formula	case	method	ballistic conductance per unit area across the (001) plane [×10¹⁵ S/m²]	ballistic conductance per unit area across the (100) plane [×10¹⁵ S/m²]	ballistic conductance per unit area across the (110) plane [×10¹⁵ S/m²]	ballistic conductance per unit area across the (101) plane [×10¹⁵ S/m²]	ballistic conductance per unit area across the (111) plane [×10¹⁵ S/m²]
α-Pd3Mg	r2SCAN-relaxed structure	DFT-PBEsol	0.395	0.657	0.661	0.649	0.657